Computed values

| Crystal | Symmetry | Case | Functional | Remark | Result |
|---|---|---|---|---|---|
| chalcopyrite CuInSe2 | - | electrons in the conduction band | r²SCAN+SOC | The undoped crystal's own electrons and holes change the coefficient by 10 μV/K or more up to 10¹⁸ per cm³ at 300 K, up to 10¹⁸ at 600 K and up to 10¹⁹ at 900 K, and the second set's often at heavier doping and lower temperature too. Those values hang on the gap, and on giving electrons and holes the same relaxation time. r2SCAN can close a real gap | maximum PF/τ at 300 K 0.62 ×10¹⁰ W/(m K² s); maximum PF/τ at 600 K 2.1 ×10¹⁰ W/(m K² s); maximum PF/τ at 900 K 4.3 ×10¹⁰ W/(m K² s) |
| SrAu2P4 | Fddd | electrons | r²SCAN+SOC | The undoped crystal's own electrons and holes change the coefficient by 10 μV/K or more up to 10¹⁸ per cm³ at 300 K, up to 10²⁰ at 600 K and up to 10²⁰ at 900 K, and the second set's often at heavier doping and lower temperature too. Those values, of which some even have their sign reversed, hang on the gap, and on giving electrons and holes the same relaxation time. r2SCAN usually makes a gap too narrow. HSE06 gives these bands a gap of 0.45 eV | maximum PF/τ at 300 K 16 ×10¹⁰ W/(m K² s); maximum PF/τ at 600 K 37 ×10¹⁰ W/(m K² s); maximum PF/τ at 900 K 50 ×10¹⁰ W/(m K² s) |
| AlO6PtTa | P4_2nm | electrons in the conduction band | HSE06+SOC | - | maximum PF/τ at 300 K 16 ×10¹⁰ W/(m K² s); maximum PF/τ at 600 K 40 ×10¹⁰ W/(m K² s); maximum PF/τ at 900 K 59 ×10¹⁰ W/(m K² s) |
| Ga4Sb3As | P-43m | electrons | r²SCAN+SOC | The undoped crystal's own electrons and holes change the coefficient by 10 μV/K or more up to 10¹⁹ per cm³ at 300 K, up to 10¹⁹ at 600 K and up to 10¹⁹ at 900 K, and the second set's often at heavier doping and lower temperature too. Those values hang on the overlap, and on giving electrons and holes the same relaxation time. r2SCAN can close a real gap. HSE06 gives these bands a gap of 0.27 eV | maximum PF/τ at 300 K 1.3 ×10¹⁰ W/(m K² s); maximum PF/τ at 600 K 5.9 ×10¹⁰ W/(m K² s); maximum PF/τ at 900 K 14 ×10¹⁰ W/(m K² s) |
| PtS8Ti3 | R-3m | hole-type charge carriers | HSE06+SOC | - | maximum power factor divided by relaxation time at 300 K with a Seebeck coefficient magnitude of at least 100 μV/K 9.6 ×10¹⁰ W/(m K² s) |
| In2STe2 | I4_1md | hole-type charge carriers | HSE06+SOC | - | maximum PF/τ at 300 K 21 ×10¹⁰ W/(m K² s); maximum PF/τ at 600 K 51 ×10¹⁰ W/(m K² s); maximum PF/τ at 900 K 71 ×10¹⁰ W/(m K² s) |
| Au3CsSe2 | P-3m1 | hole-type charge carriers | HSE06+SOC | - | maximum PF/τ at 300 K 6.5 ×10¹⁰ W/(m K² s); maximum PF/τ at 600 K 18 ×10¹⁰ W/(m K² s); maximum PF/τ at 900 K 32 ×10¹⁰ W/(m K² s) |
| Ba3OSn | Imma | hole-type charge carriers | r²SCAN+SOC | The undoped crystal's own electrons and holes change the coefficient by 10 μV/K or more up to 10¹⁹ per cm³ at 300 K, up to 10²⁰ at 600 K and up to 10²⁰ at 900 K, and the second set's often at heavier doping and lower temperature too. Those values hang on the gap, and on giving electrons and holes the same relaxation time. r2SCAN usually makes a gap too narrow. HSE06 gives these bands a gap of 0.02 eV | maximum PF/τ at 300 K 5.3 ×10¹⁰ W/(m K² s); maximum PF/τ at 600 K 19 ×10¹⁰ W/(m K² s); maximum PF/τ at 900 K 39 ×10¹⁰ W/(m K² s) |